Simulation summary

Compound & Space group & Case & Theory & Result \\
\hline
CaY2Ga6 & P6/mmm & (0001) surface & DFT-r2SCAN & surface energy 1.43 J/m2 \\
orthorhombic Ca$_{5}$Zr$_{3}$F$_{22}$ & #18 & - & DFT-HSE06 & calculated least direct gap 7.78 eV \\